Formula  Space group  System  Theory  Remark  Isotropic ¹⁴N hyperfine coupling a [MHz]  Axial ¹⁴N hyperfine coupling b (A∥ = a + 2b) [MHz]  Net spin on the atom (in its Voronoi cell) [electrons]  Net s spin on the atom (in its PAW sphere) [electrons]  Net p spin on the atom (in its PAW sphere) [electrons]
h-BN  P63/mmc  N on B's site, at the measured lattice, charge -1, spin 1/2, about Cs symmetry, nucleus: N with 2 B at 1.38 Å, 2.19 Å from the atom with the most spin  HSE06  a lower, rearranged state exists  50.1  9.14  0.173  0.018  0.118